Computed values

PBEsol gives MoCoAl10 (space group R-3) a mean atomic volume of 14.9 A^3/atom.
PET-OMat-S (machine-learned potential) gives TaNb5As3P3 (space group Cm) a mean atomic volume of 17.0 A^3/atom.